Calculated properties

When the reaction [C2H5S]* + MoO2Cl2 → Cl* + [C2H5S]MoO2Cl at a full inhibitor layer of ethanethiol (bound by EtSH + OH* → C2H5S* + H2O; 4.5 per nm²) on amorphous Al₂O₃ surface with an OH density of 7.2 nm⁻² (1.11 nm² periodic slab model) is calculated with optB88-vdW//r²SCAN+rVV10 (remark: not checked against measurements; one patch of a glass that a learned potential made; the slab has a lower form), the transition-state energy referenced to the reactants at infinite separation is -0.50 eV, the activation barrier from the adsorbed state is 0.51 eV, the reaction energy from the separated reactants to the adsorbed products is -1.05 eV and the reaction energy between isolated reactants and isolated products is -0.10 eV.
When the reaction [C2H3O2]* + MoOCl4 → Cl* + [C2H3O2]MoOCl3 at a full inhibitor layer of acetic acid (bound by AcOH + OH* → C2H3O2* + H2O; 3.4 per nm²) on amorphous SiO₂ surface with an OH density of 4.1 nm⁻² (1.45 nm² periodic slab model) is calculated with optB88-vdW//r²SCAN+rVV10 (remark: not checked against measurements; an unconfirmed saddle; one patch of a glass that a learned potential made; the slab has a lower form), the transition-state energy referenced to the reactants at infinite separation is 0.57 eV and the activation barrier from the adsorbed state is 1.68 eV.
We ran ωB97M-V//r²SCAN+rVV10 on the reaction Mo(CO)6 → Mo(CO)5* + CO at a full inhibitor layer of butyltrihydroxysilane (bound by Si(nBu)(OH)3 + NH2* → SiC4H11O3* + NH3; 3.4 per nm²) on a-Si₃N₄ with an areal density of 4.3 per nm² for NH₂ and 4.3 per nm² for NH (1.16 nm² periodic slab model) (remark: not checked against measurements; from a constrained structure, not a true saddle; its edge-sharing tetrahedra may be unusually reactive; one patch of a glass that a learned potential made; the slab has a lower form) and found that its transition-state energy referenced to the reactants at infinite separation is 3.60 eV, its activation barrier from the adsorbed state is 4.16 eV and its increase in TS energy caused by the inhibitor, relative to the uninhibited surface, each at its best site is 3.03 eV.